Computed values

Formula  System  Method  Remark  Result
CoCp(CO)2 adsorbed on bare Ir(111)  coverage 0.98 per nm², intact  r2SCAN+rVV10 in VASP  this method missed its lab check; partly dissociated, with a bond stretched by over 18%; at best metastable, as a reacted form is lower in r2SCAN+rVV10  adsorption energy (negative if bound) -2.92 eV
AlH(N(CH$_3$)$_2$)2 on the Al/Sc-terminated Al$_3$Sc(111) surface  -  rev-vdW-DF2  this method missed its lab check  adsorption energy (negative if bound) -2.11 eV; formation energy (against Al(s), CH4(g), NH3(g) and H2(g)) 1.54 eV
Hf(NMe2)4 adsorbed on aminated monoclinic HfO2(001), with 3.8 bridging NH2 and 3.8 bridging OH per nm²  coverage 0.95 per nm², intact  RPBE-D3//r2SCAN+rVV10  not checked against measurements; the surface is metastable, as it has a lower form; at best metastable, as a reacted form is lower in r2SCAN+rVV10  adsorption energy (negative if bound) -1.14 eV
SiH$_2$I$_2$* on Si-terminated C54-TiSi$_2$(111)  -  optB88-vdW//rev-vdW-DF2  the same calculation in rev-vdW-DF2 missed its lab check; a pose with a barely broken bond is lower; some starts fell apart, so it may be short-lived  adsorption energy (negative if bound) -0.58 eV; formation energy (against HI(g), SiH4(g) and H2(g)) -1.95 eV
hydroxylated bixbyite Y$_2$O$_3$(111) (3.1 bridging OH per nm²) with adsorbed NF$_3$  coverage 0.52 per nm², intact  RPBE-D3//r2SCAN+rVV10  not checked against measurements; at best metastable, as a reacted form is lower in r2SCAN+rVV10  adsorption energy (negative if bound) -0.16 eV
SiH2(NEt2)2 adsorbed on hydroxylated hexagonal La2O3(0001), with 10.0 OH per nm²  coverage 0.83 per nm², intact  RPBE-D3//r2SCAN+rVV10  not checked against measurements; one of several forms of this termination; the surface is metastable, as it has a lower form; a bond of the surface opens  adsorption energy (negative if bound) -1.14 eV
MoO2Cl2 adsorbed on Mo(110) precovered with 10.7 H per nm²  1.12 nm² cell  optB88-vdW//rev-vdW-DF2  the same calculation in rev-vdW-DF2 missed its lab check on clean surfaces; the layer rearranges into a higher form than its reference, and a lower one may exist; it may split as it lands  adsorption energy (negative if bound) -3.90 eV; change in adsorption energy from the clean surface (positive if weaker) 1.04 eV
atomic Br on bare alpha-Al$_2$O$_3$(0001)  coverage 0.73 per nm²  rev-vdW-DF2//r2SCAN+rVV10  not checked against measurements  adsorption energy (negative if bound) -1.48 eV; adsorption energy (against half a free Br2 molecule) -0.24 eV
CH$_2$NH adsorbate on a Ni/Si-terminated NiSi(010) slab (bulk axes b < a < c)  -  RPBE//rev-vdW-DF2  the same calculation in rev-vdW-DF2 missed its lab check  adsorption energy (negative if bound) -1.71 eV; formation energy (against CH4(g), NH3(g) and H2(g)) 0.75 eV
RuOF adsorbed on Ru(0001) precovered with 7.9 O per nm²  1.02 nm² cell  r2SCAN+rVV10//rev-vdW-DF2  the same calculation in rev-vdW-DF2 missed its lab check on clean surfaces; may be bound too weakly, as this method favours another spin  adsorption energy (negative if bound) -4.00 eV; change in adsorption energy from the clean surface (positive if weaker) 1.29 eV
CO on a Si(100)-(2×1) slab whose dimers each hold one OH and one H, with all OH on the same side of the row  coverage 0.85 per nm², intact  RPA+rSE@PBEsol//r2SCAN+rVV10  not checked against measurements; at best metastable, as a reacted form is lower in r2SCAN+rVV10  adsorption energy (negative if bound) -0.21 eV
O$_2$ on CsCl-structured RuSi(110), mixed Ru/Si termination  -  RPBE//rev-vdW-DF2  the same calculation in rev-vdW-DF2 missed its lab check  adsorption energy (negative if bound) -0.77 eV; formation energy (against H2O(g) and H2(g)) 3.95 eV
CHF$_3$-adsorbed α-quartz SiO$_2$ (0001) surface, 9.7 geminal silanol groups/nm²  coverage 0.70 per nm², intact  RPBE-D3//r2SCAN+rVV10  the same calculation in r2SCAN+rVV10 missed its lab check  adsorption energy (negative if bound) -0.16 eV
CH$_3$F adsorbed on CoAl(110) exposing both Al and Co atoms  -  r2SCAN+rVV10//rev-vdW-DF2  the same calculation in rev-vdW-DF2 missed its lab check; the slab's lower magnetic state isn't used  adsorption energy (negative if bound) -0.24 eV; formation energy (against CH4(g), HF(g) and H2(g)) 0.96 eV
tricarbonyl(2,3-dimethylbutadiene)ruthenium adsorbed on bare monoclinic WO3(001)  coverage 0.92 per nm², intact  rev-vdW-DF2//r2SCAN+rVV10  not checked against measurements  adsorption energy (negative if bound) -0.80 eV
H adatom on clean GaAs(110)  coverage 0.74 per nm²  RPBE-D3//r2SCAN+rVV10  the same calculation in r2SCAN+rVV10 missed its lab check  adsorption energy (negative if bound) -1.57 eV; adsorption energy (against half a free H2 molecule) 0.71 eV